DFT results

Q: What does r2SCAN+rVV10 give for antipolar orthorhombic (Pbca) Hf0.5Zr0.5O2 with Si on 6.25% of the cation sites (clamped to the polar phase's (001) plane at -3% biaxial strain, in its own lowest orientation, one quasi-random Hf15Zr15Si2O64 cell)?
A: The effective coordination number of Si is 4.7, the mean bond length of Si is 1.758 Å, the effective coordination number of Hf is 6.7, the mean bond length of Hf is 2.127 Å, the effective coordination number of Zr is 6.7 and the mean bond length of Zr is 2.139 Å.